rhombohedral BiFeO$_{3}$, at 7.5 GPa by DFT-PBEsol -> largest local spin magnetic moment μ$_{spin}$ 3.617 μB [measured: BiFeO3 (R3c) at ambient pressure: ordered moment = 3.8 μB (for Fe, approximate)]
TlNiPO4 [C2/c] by DFT-r2SCAN -> largest local spin magnetic moment μ$_{spin}$ 1.680 μB
BaNiGeO$_{4}$ [P2$_{1}$2$_{1}$2$_{1}$, No. 19] by PBE+U -> largest local spin magnetic moment μ$_{spin}$ 1.770 μB
lanthanum bismuth iron oxide LaBi$_{2}$FeO$_{6}$ [R3, No. 146] by LDA (VWN) -> largest local spin magnetic moment μ$_{spin}$ 3.843 μB
TiBiFe2O6 [R3], -0.8% uniaxial strain along [0001] by PBE+U -> largest local spin magnetic moment μ$_{spin}$ 4.043 μB
LaBMnO5 [P3_1] by PBE+U -> largest local spin magnetic moment μ$_{spin}$ 3.010 μB
cadmium manganese oxide CdMn$_{2}$O$_{4}$ [Fddd, No. 70] by PBE+U -> largest local spin magnetic moment μ$_{spin}$ 3.870 μB
NaCrSe2 [R-3m], +1.5% uniaxial strain along [1-100] by WC -> largest local spin magnetic moment μ$_{spin}$ 2.871 μB [measured: unstrained NaCrSe2 (R-3m): ordered moment = 2.3 μB (for Cr, neutron diffraction)]